Simulation summary

RuAs3 (P-1, #2), (001) surface plane, 11.6 Å thin film by HLE16 → WF 5.8 eV
K2BC3N3 (Fdd2) by HLE17 → calculated band-gap energy 2.8 eV
Ga3P2As (C2/m) by r2SCAN → unit cell dimension a 13.11 Å, b-axis lattice constant 3.897 Å, c-axis lattice parameter 11.08 Å, theoretical density 4.509 g/cm³, mean nearest-neighbour (NN) spacing 2.334 Å, interaxial angle β in the conventional cell 115.8 degrees
Sr2TiPtO6 (I4/m, #87), (100) surface plane, 5.5 Å thin film by HSE06 → E_surf 1.2 J m⁻²